First-principles data

Calculations on HfW2N [Cmmm, orthorhombic] with LDA yield a ΔH_f of -0.64 eV atom⁻¹.
With vdW-DF-cx, we obtain for ordered Ta0.8Nb0.2N [P-6m2, hexagonal] (remark: doubtful: it includes the strain energy of another functional's geometry) a ΔH_f of -1.62 eV atom⁻¹.
Calculations on ordered CdAs0.25P1.75 [P2, monoclinic] with PET-OMAD-S (machine-learned potential) yield a ΔH_f of -0.09 eV atom⁻¹.
Calculations on Sc2CuSn [P4/mmm, tetragonal] with PBEsol yield a ΔH_f of -0.45 eV atom⁻¹.